Simulation summary

reidite (ZrSiO4) [I41/a], Zn substituting for Si, 1 in 8 by HSE06 -> ΔE_sub 9.47 eV
V₄InAlC₂ [P6̄m2] by PBEsol -> bulk modulus B 177 GPa